Calculated properties

Nb3Rh7 in P-1, No. 2, neutral interstitial N, 30-atom supercell; HSE06; density of states within about 0.4 eV of the Fermi level: 0.478 states/eV per atom
Sn5TeSe5 in P-1; r²SCAN+D3(BJ)-ATM; density of states within about 0.4 eV of the Fermi level: 0.393 states/eV per atom
SrNiGa3 in I4mm, No. 107, Si dopant on a Ga site (6-fold site), with 16.7% silicon; HSE06; density of states within about 0.4 eV of the Fermi level: 0.362 states/eV per atom
CrFeRh4Ga2 in P4/mmm, No. 123, Ir dopant on a Rh site, 1 out of 16; PBEsol; density of states within about 0.4 eV of the Fermi level: 0.908 states/eV per atom; spin polarisation near the Fermi level: -4.02 %; net spin moment of the cell: 30.17 μB; largest spin moment on one atom: 3.232 μB
Zr3NiAuCuAl3 in P3, No. 143, neutral Al vacancy defect, 27-atom supercell; HSE06; density of states within about 0.4 eV of the Fermi level: 0.440 states/eV per atom
LaIr2SnGe in Cmme, No. 67; r²SCAN+rVV10; density of states within about 0.4 eV of the Fermi level: 0.537 states/eV per atom
Ca2NiAgC in P4/mmm, Li substituting for Ni, 25% Li; r2SCAN; density of states within about 0.4 eV of the Fermi level: 0.387 states/eV per atom
BaRh2Zn2 in I4/mmm, La substituting for Ba, 1 in 5; r²SCAN+SOC; density of states within about 0.4 eV of the Fermi level: 0.391 states/eV per atom
ZrTi3NbN5 in R3m, No. 160, neutral Nb vacancy defect, 40-atom supercell; PBEsol; density of states within about 0.4 eV of the Fermi level: 0.377 states/eV per atom
La5Si2Sb in Fmmm, No. 69, Ge dopant on a Si site, 1 out of 8; r2SCAN; density of states within about 0.4 eV of the Fermi level: 1.092 states/eV per atom
La2Rh4InSn3 in P-4m2, No. 115, neutral In-on-Sn antisite (4-fold site), 30-atom supercell; HSE06; density of states within about 0.4 eV of the Fermi level: 0.565 states/eV per atom
Ca2Cu3InGa4 in P-4m2, No. 115, Ge dopant on an In site, 1 out of 4; r²SCAN+rVV10; density of states within about 0.4 eV of the Fermi level: 0.351 states/eV per atom
Ba2LaCu3O7 (La-123) in P4mm, No. 99; r²SCAN+D4; density of states within about 0.4 eV of the Fermi level: 0.335 states/eV per atom
YCu4Ga in Cmmm, No. 65; LDA; density of states within about 0.4 eV of the Fermi level: 0.477 states/eV per atom
WMoCu2Al8 in P312, No. 149, neutral Mo-on-Cu antisite (next to 9 Al and 3 W), 36-atom supercell; LDA; density of states within about 0.4 eV of the Fermi level: 0.479 states/eV per atom
Pt5InBi in P4/mmm, No. 123, neutral Pt vacancy defect (10-fold site), 28-atom supercell; OFR2; density of states within about 0.4 eV of the Fermi level: 0.410 states/eV per atom
NpCo2 in Fd-3m, No. 227, neutral Co vacancy defect, 24-atom supercell; LDA; density of states within about 0.4 eV of the Fermi level: 2.173 states/eV per atom; spin polarisation near the Fermi level: 18.29 %; net spin moment of the cell: 10.73 μB; largest spin moment on one atom: 1.892 μB
Ti4Mo2Si5 in C2/c, No. 15; PBEsol; density of states within about 0.4 eV of the Fermi level: 0.508 states/eV per atom
MgLaPd2Ga in I-4m2, No. 119, Ge dopant on a Ga site, 1 out of 5; r2SCAN; density of states within about 0.4 eV of the Fermi level: 0.570 states/eV per atom
CaCoGa6 in P4/mmm; r2SCAN; density of states within about 0.4 eV of the Fermi level: 0.404 states/eV per atom
InGa3NAs3 in Pm, No. 6; PBEsol; density of states within about 0.4 eV of the Fermi level: 0.071 states/eV per atom
La3Zn8GaIn3 in P1, No. 1, short dopant–dopant distance; HSE12; density of states within about 0.4 eV of the Fermi level: 0.311 states/eV per atom
La2Ru3RhGe4 in P-4m2, No. 115, neutral Ge vacancy defect (next to 1 Ge, 2 Rh and 2 Ru), 30-atom supercell; PBEsol; density of states within about 0.4 eV of the Fermi level: 0.596 states/eV per atom
SrLaAuIn in F-43m, No. 216; HISS; density of states within about 0.4 eV of the Fermi level: 0.534 states/eV per atom
MgInAl in I4mm, neutral In vacancy, 27-atom cell; N12-SX; density of states within about 0.4 eV of the Fermi level: 0.368 states/eV per atom
GaB2As2Sb in Cm, No. 8, neutral interstitial F, 30-atom supercell; PBEsol; density of states within about 0.4 eV of the Fermi level: 0.142 states/eV per atom
W5Cr3N8 in P3m1, Ti substituting for Cr (site 1 of 3), 16.7% Ti; BEEF-vdW; density of states within about 0.4 eV of the Fermi level: 0.483 states/eV per atom; spin polarisation near the Fermi level: 18.41 %; net spin moment of the cell: 9.646 μB; largest spin moment on one atom: 1.930 μB
Ta4AlSi in P4/mcc, No. 124, neutral interstitial B, 24-atom supercell; WC; density of states within about 0.4 eV of the Fermi level: 0.566 states/eV per atom
Ge10SiC in Cm, No. 8, neutral Si self-interstitial, 36-atom supercell; AM05; density of states within about 0.4 eV of the Fermi level: 0.075 states/eV per atom
Sr3Mg2 in P4/mmm, neutral Sr vacancy (site 1 of 4), 40-atom cell; r2SCAN; density of states within about 0.4 eV of the Fermi level: 0.981 states/eV per atom
Co3Ga2Ge in Cmmm, No. 65; LDA; density of states within about 0.4 eV of the Fermi level: 0.678 states/eV per atom; spin polarisation near the Fermi level: 7.51 %; largest spin moment on one atom: 0.427 μB
FeAlGe in P4/nmm, Ga substituting for Al, 1 in 8; PBEsol; density of states within about 0.4 eV of the Fermi level: 0.650 states/eV per atom